Computed values

[r²SCAN+rVV10 shifted to the HSE06 gap] Na2InSbSe4 (P2/m): n (λ = 589 nm, E nearly ⊥ ab) = 3.26, refractive index at 589 nm for light polarized at 5° to a = 3.74, refractive index at 589 nm for light polarized along b = 4.15
[r²SCAN shifted to the HSE06 gap] orthorhombic K3TaO4 (Fmm2): a-axis refractive index at 589 nm = 1.69, refractive index at 589 nm for light polarized along b = 1.71, RI at 589 nm (along c) = 1.69
[r²SCAN shifted to the HSE06 gap] Ni2In-type BaH2: ordinary index no at 589 nm (E ⊥ c) = 2.20, RI at 589 nm (along c) = 2.10
[r²SCAN+U shifted to the HSE06 gap] RbMoO(PO4)Cl (P4/nmm): ordinary index no at 589 nm (E ⊥ c) = 1.76, RI at 589 nm (along c) = 1.91
[r²SCAN shifted to the HSE06 gap+SOC] tetragonal Tl2HgSnTe4 (I-42m): ordinary index no at 589 nm (E ⊥ c) = 3.86, RI at 589 nm (along c) = 4.69
[r²SCAN shifted to the HSE06 gap] rhombohedral SrLa2SnO6 (R-3): ordinary index no at 589 nm (E ⊥ c) = 2.01, RI at 589 nm (along c) = 1.95
[r²SCAN shifted to the HSE06 gap] rhombohedral K3WO3F3 (R3): ordinary index no at 589 nm (E ⊥ c) = 1.67, RI at 589 nm (along c) = 1.55
[r²SCAN shifted to the HSE06 gap] Mo2CrSi6 (C222): a-axis refractive index at 589 nm = 6.69, refractive index at 589 nm for light polarized along b = 6.44, RI at 589 nm (along c) = 5.70